Simulation summary

Formula	Space group	System	Theory	Remark	Result
Ti4Mo13Re3S32	R3m	-	r²SCAN	-	net magnetization 0.06 Bohr magnetons per atom
GeSeS3	P1	-	r²SCAN+rVV10	-	calculated minimum direct band gap 1.65 eV
KBaNbMoO6	Fddd	j: 0.2, double counting: following, bands: pbesol, kelvin: 600	PBEsol+DMFT at 600 K with J = 0.2 eV	-	percentage of magnetic-ion-derived states at the poorer edge of the DMFT gap E_g, reported as 0 if E_g is zero or set by a wide band 0.00 %
cubic CsGeI3	Pm-3m	-	r²SCAN	-	B_0 21 GPa
silicon monoxide	R-3	-	r²SCAN	-	net magnetization 0.00 Bohr magnetons per atom
CaCo4O8	F-43m	ISPIN = 1	r²SCAN	-	crystal density 4.85 g cm⁻³; cohesive energy per atom 4.78 eV/atom; N(E_F) 1.544 per eV per atom
Cs36CrAg17Bi18	P-1	-	HSE06	-	calculated band gap 1.10 eV
Co3FeF12	P-1	-	r²SCAN+U	-	B_0 36 GPa
CdFe2SnO6	Pbcm	-	r²SCAN+U	-	largest atom-resolved magnetic moment 3.91 Bohr magnetons; net magnetization 0.00 T; energy change from FM to the most stable non-FM ordering -193 meV per magnetic atom
Tm2B31C4	P-3m1	-	r²SCAN	4f moments left out	net magnetization 0.00 Bohr magnetons per atom
Zr3O7	Pmmn	-	r²SCAN+rVV10	-	volume per atom 11.8 Å³ per atom
Th3SeS2	Immm	-	r²SCAN	-	shear modulus G 38 GPa; modulus of elasticity 102 GPa
FeSi2	Fm-3m	(331) surface	r²SCAN	perhaps lowered by a distortion	γ_surf 1.61 J m⁻²
Co4NiIr5	P2/c	(201) slab	r²SCAN	-	γ_surf 2.56 J m⁻²
V2SiS4	Fd-3m	-	r²SCAN	-	largest atom-resolved magnetic moment 2.22 Bohr magnetons; net magnetization 0.00 T; energy change from FM to the most stable non-FM ordering -187 meV per magnetic atom
FePd2ZnP	P4/nmm	(113) slab	r²SCAN	-	γ_surf 1.25 J m⁻²
Rb2AuBi	Cmcm	(100) slab	r²SCAN	-	VBM depth below vacuum 1.74 eV
Sr2YAlO5	P21/c	-	r²SCAN+rVV10	-	net magnetization 0.00 Bohr magnetons per atom
Ti2CrAl5	P4/mmm	(112) slab	r²SCAN	-	E_vac − E_F 4.46 eV
AgTiO2	Cmc2_1	-	r²SCAN+U	-	formation enthalpy -2.44 eV/atom
LaHfSbO6	R-3m	-	r²SCAN+rVV10	-	net magnetization 0.00 Bohr magnetons per atom
LaBi3O6	C2	-	r²SCAN+rVV10	-	crystal density 8.00 g cm⁻³; energy above the convex hull of competing phases 42 meV/atom; cohesive energy per atom 4.83 eV/atom
MnTiTe2	R-3m	-	r²SCAN	-	B_0 54 GPa
Sr2CoPd2Si	C2/m	double counting: fixed, bands: pbesol, kelvin: 600	PBEsol+DMFT at 600 K with a fixed double counting	-	percentage of magnetic-ion-derived states at the poorer edge of the DMFT gap E_g, reported as 0 if E_g is zero or set by a wide band 0.00 %